First-principles data

La2NiO4 [P42/ncm] by r2SCAN+U → lowest optical vibration at Γ 72 cm⁻¹
calcium lutetium hafnium nitride CaLuHf2N4 [Imma, orthorhombic] by r2SCAN, for the best-conducting or the mean polarisation → energy of the lowest plasmon for the best-conducting or the mean polarisation 1.87 eV
KAg3Au2 [P6/mmm], (21-30) surface by DFT (r2SCAN) → work function 3.38 eV
Be2GeO4 [I-42d] by PBE0 → formation energy -2.32 eV/atom
lanthanum magnesium sulfide La2MgS3 [P-3m1, trigonal] by r2SCAN+rVV10, from the optical spectrum → plasma energy of the free electrons 3.25 eV
yttrium osmium silicide YOsSi3 [I4mm, tetragonal] by DFT-PBEsol → formation energy -0.66 eV/atom
Cs2SrGeO4 [I-4] by DFT (r2SCAN) → electronic permittivity by r2SCAN 2.97
copper platinum oxide Cu5Pt4O9 [I-42m, tetragonal] by r2SCAN+U → bulk modulus 178 GPa
Co1 Cu8 O24 Ta6 Zn1 [R3, rhombohedral], temperature: 300 by Boltzmann equation in r2SCAN+U (remark: without scattering by spins) → mean lattice thermal conductivity in r2SCAN+U at 300 K 2.95 W/(m K), lattice thermal conductivity in its worst direction at 300 K by the Boltzmann equation in r2SCAN+U 2.82 W/(m K), ratio of the best direction's lattice thermal conductivity to the worst's at 300 K by the Boltzmann equation in r2SCAN+U 1.14
intermetallic HfZr2TiPt4 [Cm, monoclinic] by a learned potential, harmonic, on a structure that the potential relaxed and DFT didn't → lowest optical phonon at Γ (negative if imaginary) by a learned potential -11 cm⁻¹, highest phonon at Γ without the LO shift by a learned potential 233 cm⁻¹, lowest phonon among the waves that double the cell (negative if imaginary) by a learned potential -14 cm⁻¹, most imaginary phonon (negative, or 0 if there is none) by a learned potential -15 cm⁻¹, top of the phonon spectrum by a learned potential 246 cm⁻¹
TaIrSn [F-43m], (111) surface by r2SCAN+rVV10 (remark: may be polar) → surface energy 2.37 J/m2
palladium platinum sulfide PdPtS2 [P42/m, tetragonal] by hybrid DFT (HSE06) → volume 17.1 Å³/atom
Bi1 O12 Tb1 V2 W2 [Pc, monoclinic] by r2SCAN+U (remark: 4f levels left out) → calculated least direct gap 1.28 eV
magnesium aluminum silicide MgAl3Si6 [Pmma, orthorhombic] by DFT (r2SCAN) → bulk modulus 85 GPa
B2 Mg1 O6 Sn1 [R-3, rhombohedral] by DFT (r2SCAN) → density 4.52 g/cm³, energy above competing phases -22 meV/atom, cohesive energy 5.95 eV/atom
lanthanum copper arsenide La3Cu3As4 [I-43d, cubic] by a learned potential, Reuss's bound at 300 K, on a structure that the potential relaxed and DFT didn't → Reuss bulk modulus at 300 K by a learned potential 85.7 GPa
thulium chromium gallium germanide TmCr6GaGe5 [Pm, monoclinic] by DFT (r2SCAN) → density 7.45 g/cm³, energy above competing phases 34 meV/atom, states at Fermi level 0.28 per eV per atom
cadmium zinc arsenide CdZnAs4 [Pc, monoclinic], (001) slab by r2SCAN+rVV10 → surface energy 0.52 J/m2
beryllium tin arsenide Be2SnAs6 [C2/m, monoclinic], temperature: 300 by Boltzmann equation in PET-MAD, on a structure that the potential relaxed and DFT didn't → share of the lattice thermal conductivity that is tunnelling between modes at 300 K by the Boltzmann equation in a learned potential 0.43 %, share of the heat-carrying phonons' scattering that is by four-phonon collisions at 300 K by the Boltzmann equation in a learned potential 8.3 %, free path beyond which half of the heat is carried at 300 K by the Boltzmann equation in a learned potential 102.4 nm, lattice thermal conductivity along a at 300 K by the Boltzmann equation in a learned potential 8.33 W/(m K), lattice thermal conductivity along b at 300 K by the Boltzmann equation in a learned potential 34.27 W/(m K), lattice thermal conductivity along c at 300 K by the Boltzmann equation in a learned potential 12.31 W/(m K)
zinc(II) chloride [Ibam, orthorhombic], (130) slab by r2SCAN+rVV10 (remark: perhaps lowered by a distortion) → surface energy 0.10 J/m2
As4 Ga2 In2 Te1 Zn1 [P1, triclinic] by hybrid DFT (HSE06) → calculated least direct gap 1.04 eV
cadmium chromium telluride CdCr2Te3 [I-4m2, tetragonal], (001) slab by r2SCAN+rVV10 → work function 4.95 eV
niobium sulfide Nb2S [P4/nmm, tetragonal] by rev-vdW-DF2 → volume 17.0 Å³/atom
intermetallic Sm4MgRh [F-43m, cubic] by DFT (r2SCAN) → mean ε2 of the transitions between bands from 800 to 2500 nm 46.3, mean absorption of a small sphere in water from 700 to 1350 nm 5.4 μm² per μm³, mean absorption of a small sphere in water from 400 to 700 nm 16.2 μm² per μm³
Au1 Bi8 Co9 Hf4 Sn2 Zr6 [P-4, tetragonal], temperature: 300 by Boltzmann equation in PET-MAD, on a structure that the potential relaxed and DFT didn't → share of the heat-carrying phonons' scattering that is by four-phonon collisions at 300 K by the Boltzmann equation in a learned potential 3.1 %, free path beyond which half of the heat is carried at 300 K by the Boltzmann equation in a learned potential 53.7 nm, lattice thermal conductivity along a at 300 K by the Boltzmann equation in a learned potential 5.02 W/(m K), lattice thermal conductivity along b at 300 K by the Boltzmann equation in a learned potential 5.02 W/(m K), lattice thermal conductivity along c at 300 K by the Boltzmann equation in a learned potential 7.69 W/(m K)
intermetallic Sr3LaBi3 [P213, cubic], temperature: 600, carriers: electrons, doping: 19 by strained cells' stresses (r2SCAN+rVV10) → longitudinal modulus, as AMSET was given it 69 GPa
niobium vanadium germanide Nb2V3Ge [P63/mmc, hexagonal] by DFT (r2SCAN) → bulk modulus 192 GPa
Ca2Pb3Si3O11 [P-6], (0001) surface by DFT (r2SCAN) (remark: may be polar) → surface energy 0.90 J/m2
Cs2 Ge1 Mg1 Te4 [Fddd, orthorhombic] by r2SCAN+rVV10 → bulk modulus 13 GPa
aluminum rhodium oxide Al4Rh2O9 [P-3c1, trigonal], temperature: 300 by Boltzmann equation in r2SCAN → mean lattice thermal conductivity in r2SCAN at 300 K 25.3 W/(m K), lattice thermal conductivity in its worst direction at 300 K by the Boltzmann equation in r2SCAN 24.55 W/(m K), ratio of the best direction's lattice thermal conductivity to the worst's at 300 K by the Boltzmann equation in r2SCAN 1.05, mean width of the phonons, as a share of their frequency, at 300 K by the Boltzmann equation in r2SCAN 0.67 %, share of the lattice thermal conductivity that is tunnelling between modes at 300 K by the Boltzmann equation in r2SCAN 2.09 %
S2 Se1 Zr1 [P21/m, monoclinic] by DFT (r2SCAN) → electronic permittivity by r2SCAN 8.20
LiBe3NOF8 [R3] by HSE06+D3 → volume 15.6 Å³/atom